Calculated properties

Formula, System, Theory, Remark, ¹⁷O C_Q [MHz], Asymmetry ηQ of the quadrupole coupling tensor
InGaZnO4 with an amorphous structure, "O atom (bonded to 3 In and 1 Ga at 2.03 to 2.50 Å), pristine, quenched model 4", r2SCAN, such values missed their lab check; a learned potential made the glass, 5.10, 0.54